First-principles data

1. a-InGaZnO₄ at a low density of 4.75 g/cm³, O atom (bonded to 2 Ga and 1 Zn; 2.22 Å from the defect) at interstitial H (charge -1; as a hydroxyl; nearest metals In at 2.7 Å, In at 2.8 Å, In at 2.8 Å, Ga at 2.8 Å and Ga at 2.9 Å): LAK on r²SCAN geometries (remark: such values missed their lab check; a learned potential made the glass; it may ionize in a larger cell; metals trap two of the electrons, and in HSE06 such forms are almost never as stable as charge +1; includes a lasting rearrangement of the glass) quadrupole coupling C_Q of ¹⁷O 4.73 MHz